[r²SCAN] fcc-Rh(111) + 1 F adatom/cell, periodic surface cell of 100 Å²: average Rh–F bond length between deposited atoms and the substrate = 2.23 angstrom